Calculated properties

At the TM level, the B2CNiRhY(100) surface (I-4m2, tetragonal) (5.4 Å film) shows a calculated band-gap energy of 0.00 eV.

According to WC, a neutral Si interstitial in Si5C (P2/m) (24-atom cell) has a density of electronic states g(E) within roughly 0.4 eV on either side of the Fermi level of 0.153 states/eV per atom.

According to PET-OMat-S (machine-learned potential), a substitutional Ge impurity at the Ta site in B-O5Ta2 (1 in 8) has a substitution energy E_sub of 6.66 eV.

At the optB88-vdW level, L12 AlNi3 (remark: doubtful: the average over energy may be far from the value at the Fermi level itself, and can even change the other way) shows a degree of spin polarisation around EF of -23.52 %.

According to SevenNet-0 (machine-learned potential), Cl6NaRb2Y (Fm-3m, cubic) has a ΔHf of -2.18 eV per atom.

At the PBEsol level, the LaNi3Zn2(110) surface (Cmcm, orthorhombic) (6.1 Å film) shows a calculated band-gap energy of 0.00 eV.

According to HSE12s, a neutral Cu antisite on the Al site in AlCuZn2 (I4/mmm, tetragonal) (36-atom cell) has a density of electronic states g(E) within roughly 0.4 eV on either side of the Fermi level of 0.268 states/eV per atom.

According to HSE06+D3, a free-standing 2D crystal of Br2NbS2 (C2/m, monoclinic) (2 layers) has a CBM depth below vacuum of 3.66 eV.

At the HSE06 level, a substitutional Ga impurity at the Sn site in Pd6SnTe2 (Cm, monoclinic) (1 in 4) shows a substitution energy E_sub of 0.00 eV.

According to MACE-MPA-0 (machine-learned potential), Ni5Sc4Y (P4/mmm, tetragonal) has a volume of 16.7 Å^3/atom.

At the PBEsol level, a substitutional vanadium impurity at the Mo site in MoPdTa2 (P4/mmm, tetragonal) (1 in 8) shows a density of electronic states g(E) within roughly 0.4 eV on either side of the Fermi level of 0.828 states/eV per atom.

At the HSE06 level, the (110) surface of RbCl2F (P4/mmm) (11.2 Å film) shows a surface energy per unit area of 0.09 J/m².

At the AM05 level, the (010) surface of Ga4P3Sb (Cm) (4.0 Å film) shows a VBM depth below vacuum of 5.19 eV.

According to LDA, Li3PrSb2 (P-3m1, trigonal) has a net magnetization of 0.37 μ_B/atom.

At the r2SCAN+D3(BJ)-ATM level, the Al4Ir5W(110) surface (P4/mmm, tetragonal) (6.2 Å film) shows a density of electronic states g(E) within roughly 0.2 eV on either side of the Fermi level of 0.587 states/eV per atom.

According to MS-PBEl, a neutral Al interstitial in Ti3AlC (Cmcm) (30-atom cell) has a density of electronic states g(E) within roughly 0.4 eV on either side of the Fermi level of 0.629 states/eV per atom.

At the vdW-DF2 level, the (010) surface of BaZnGa (Pnma) (7.3 Å film) shows a work function Φ of 3.21 eV.

At the HSE06 level, the Ga3Y4Zn(010) surface (Imm2, orthorhombic) (6.4 Å film) shows a calculated band-gap energy of 0.00 eV.

According to PBEsol+D3, Ba5Pb3O8 (I4mm) (remark: doubtful: it includes the strain energy of another functional's geometry) has a ΔH_mix relative to PbO (P4/nmm) and BaO (P4/nmm) of -40.01 meV atom⁻¹.

At the SG4 level, the (10-11) surface of RuIr3 (P63/mmc) (9.6 Å film) shows a work function Φ of 4.81 eV.

According to PBEsol, Al10As5Bi3In2P4 (P1, triclinic) has a volume of 24.8 Å^3/atom.

At the r2SCAN level, a substitutional Al impurity at the Sn site (site 1 of 2) in CaRu4Sn6 (I-42m, tetragonal) (1 in 18) shows a substitution energy E_sub of 0.32 eV.

At the HSE06 level, neutral interstitial C in Cr9Ta4 (R-3m, rhombohedral) (52-atom cell) shows a density of electronic states g(E) within roughly 0.4 eV on either side of the Fermi level of 0.525 states/eV per atom.

At the PBEsol level, a substitutional Pb impurity at the Au site in AgAuCa2 (Fm-3m, cubic) (1 in 8) (remark: doubtful) shows a substitution energy E_sub of 0.29 eV.

According to HSE06, Pb substituting for Ge (site 1 of 2) in Ba4Ge2O (P21/m) (1 in 8) has a substitution energy E_sub of -0.21 eV.

At the r2SCAN+rVV10 level, a neutral Ni vacancy in Ba4NiO6 (R-3c) (44-atom cell, from the pure elements) (remark: doubtful: it includes the strain energy of another functional's geometry) shows a formation energy E_f of 5.66 eV.

According to MS1, a free-standing 2D crystal of ordered Zr0.6Ti0.4S2 (C2/m, monoclinic) (1 layer) has a CBM depth below vacuum of 5.51 eV.

According to r2SCAN, a neutral Fe vacancy defect in Ba3Fe3O14Si2Ta (P321, trigonal) (46-atom cell) (remark: not the ground state; doubtful) has a calculated max. energy gap near EF of 1.275 eV.

According to MACE-MPA-0 (machine-learned potential), PbPd9Sn2 (P-3m1, trigonal) has a Voigt–Reuss–Hill shear modulus of 53.19 GPa, an isotropic Young's modulus in the Voigt–Reuss–Hill (VRH) scheme of 142.1 GPa, a maximum zone-centre phonon frequency ω_max of the modelled cell of 181.3 1/cm, a ΔH_mix relative to Pd3Sn (Pm-3m) and Pd3Pb (Pm-3m) of -0.243 meV atom⁻¹, a polycrystalline Poisson's ratio ν (Hill average) of 0.336 and a longitudinal sound speed in the polycrystalline material of 4.341 km s⁻¹.

At the PBEsol level, Hf substituting for Y in Y6MoO12 (R-3) (1 in 12) shows a total spin magnetic moment of the cell of 1 μB.

According to HISS, a neutral Y vacancy defect (next to 4 Mg and 8 Y) in CaMgY2 (P4mm, tetragonal) (32-atom cell) has a density of electronic states g(E) within roughly 0.4 eV on either side of the Fermi level of 1.045 states/eV per atom.

At the PBEsol level, Al4CHf8N3 (P-3m1, trigonal) shows a density of electronic states g(E) within roughly 0.4 eV on either side of the Fermi level of 0.336 states/eV per atom.